Within r²SCAN, NiAs-type CrTe [P6₃/mmc] ((0001) in-plane biaxial strain of -3%, no out-of-plane cell relaxation) is found to have a near-Fermi-level density of states (DOS, window half-width ≈ 0.2 eV) of 0.527 states/eV per atom, an average Fermi velocity of 4.296 10⁵ m/s, a degree of spin polarisation around E_F of 39.22 % and a maximum atom-resolved spin moment of 3.606 Bohr magnetons. As measured, unstrained CrTe (NiAs type, P63/mmc) has an ordered moment of 2.45 μB (for Cr).
InGa₂P₂Sb [P3m1] was studied in WC, where its near-Fermi-level density of states (DOS, window half-width ≈ 0.2 eV) equals 0.151 states/eV per atom.
CdZn₂PAs [P4mm] (at the lattice parameters of PbZn₂PAs) was studied in GGA-PBE, where its near-Fermi-level density of states (DOS, window half-width ≈ 0.2 eV) equals 0.262 states/eV per atom.
Ni₃CuIn₂ [P6̄m2] was studied in r²SCAN, where its near-Fermi-level density of states (DOS, window half-width ≈ 0.2 eV) equals 0.501 states/eV per atom.
Within r²SCAN, LiAc₄HgGe₂ [R3̄m] (ε_[0001] = +1%, uniaxial) is found to have a near-Fermi-level density of states (DOS, window half-width ≈ 0.2 eV) of 0.856 states/eV per atom.
rock salt InN (-2.25% (001) biaxial strain) was studied in GGA-PBE, where its near-Fermi-level density of states (DOS, window half-width ≈ 0.2 eV) equals 0.017 states/eV per atom, its strain-induced change in total energy equals 11.76 meV atom⁻¹ and its average in-plane stress (tensile positive) equals -6.741 GPa.
Within GGA-PBE, AuInSTe [R3m] (under 3 GPa pressure) (remark: doubtful: the average over energy may be far from the value at the Fermi level itself, and can even change the other way) is found to have a near-Fermi-level density of states (DOS, window half-width ≈ 0.2 eV) of 0.080 states/eV per atom.
Within r²SCAN, Ta₃Al [Pm3̄n] is found to have a near-Fermi-level density of states (DOS, window half-width ≈ 0.2 eV) of 1.259 states/eV per atom.